Calculated properties

RPBE predicts that the (0001) facet of Ti20PtCu16P24Te8 [P-3m1, No. 164] (slab: large) has a RPBE E_ad(H2O) of -0.15 eV, a RPBE E_ad(NH3) of -0.52 eV and an E_ads(H2O) − E_ads(NH3) (RPBE) of 0.38 eV.